DFT results

compound  symmetry  functional  remark  magnetic moment per atom [Bohr magnetons per atom]  experiment
MnP-type iridium monosilicide  -  OFR2  -  0.0  -
orthorhombic GdPd  Cmcm, #63  DFT (r2SCAN)  -  3.7  -
CaFe4Sb12 skutterudite  -  rVV10  -  0.1  -
filled skutterudite EuRu4Sb12  -  revPBE+D3  in its own antiferromagnetic order  0.0  saturation moment per atom = 0.429 μB (filled skutterudite, single crystal, printed per Eu)
CoCO3  R-3c  DFT (PBEsol)  in its own antiferromagnetic order  0.0  -
cubic GdAl2  Fd-3m, #227  BEEF-vdW  -  2.4  saturation moment per atom = 2.37 μB
orthorhombic MnGeO3 (manganese metagermanate)  Pbca, #61  AM05  in its own antiferromagnetic order  0.0  -
CuCrO2  R-3m  PBE+D3  in its own antiferromagnetic order  0.0  -
orthorhombic Ca2Fe2O5 (dicalcium ferrite)  Pnma, #62  revTPSS  in its own antiferromagnetic order  0.0  -
L21 Cu2NiSn  -  hybrid DFT (HSE06)  -  0.0  -
rhombohedral Ni3TeO6 (nickel orthotellurate)  R3, #146  DFT (r2SCAN)  -  0.2  -
orthorhombic Cr2SiO4 (chromium(II) orthosilicate)  Fddd, #70  MS2  in its own antiferromagnetic order  0.0  -
delta-molybdenum mononitride  P6_3mc, #186  rVV10  -  0.0  -
tetragonal Sc2Co  I4/mcm, #140  DFT-LDA  -  0.0  -
LuCo3B2  P6/mmm  RPBE  -  0.0  -
tetragonal GdVO4 (gadolinium vanadate)  I4_1/amd, #141  AM05  in its own antiferromagnetic order  0.0  -
tetragonal TmNi2B2C (thulium nickel borocarbide)  I4/mmm, #139  MS2  4f moments left out  0.0  -
double perovskite barium gadolinium niobate  I4/m, #87  RPBE  -  0.7  -
inverse spinel iron orthotitanate  Imma, #74  LAK  -  0.1  Fe2TiO4 (ulvöspinel, Fd-3m): saturation moment per atom = 0.029 μB (in a saturating field, approximate; weak net moment of a nominal antiferromagnet)
CeCoIn5  P4/mmm  HSEsol  in its own antiferromagnetic order  0.0  -
orthorhombic perovskite thulium orthoferrite  -  DFT (PBEsol)  in its own antiferromagnetic order; 4f moments left out  0.0  -
hexagonal Sc3In  P6_3/mmc, #194  HSEsol  -  0.4  saturation moment per atom = 0.045 μB (hexagonal)
Ba2GdInTe5  Cmc21  PBE+D3  in its own antiferromagnetic order  0.0  -
orthorhombic TiOBr (titanium oxybromide)  Pmmn, #59  revPBE+D3  -  0.0  -
tenorite (cupric oxide)  -  vdW-DF-cx  -  0.0  -
tetragonal Cr5Ge3  I4/mcm, #140  r²SCAN+D3  in its own antiferromagnetic order  0.0  -
rocksalt manganese(II) oxide  Fm-3m, #225  B3LYP  in its own antiferromagnetic order  0.0  -
CuFeSe2  P-42m  HSEsol  in its own antiferromagnetic order  0.0  -
β-triniobium octabromide  -  HSE06+D3  in its own antiferromagnetic order  0.0  -
beta-manganese monoboride  -  PBE0  -  1.5  saturation moment per atom = 0.96 μB
monoclinic NaCrSi2O6  C2/c, #15  HSEsol  -  0.3  -
monoclinic WCl4 (tungsten tetrachloride)  C2/m, #12  revTPSS  -  0.0  -